Simulation summary

## B1 zirconium carbide
DFT-r2SCAN results
bulk modulus K: 231 GPa
lab value: bulk modulus 214.2 GPa (NaCl type (B1), 298 K, porous sample, density 6.118 g/cm3)

## orthorhombic Co3Fe3Pd2Pt2 in Pmm2, #25, 1 + 1 superlattice
MACE-MPA-0 (machine-learned potential) results
bulk modulus K: 174 GPa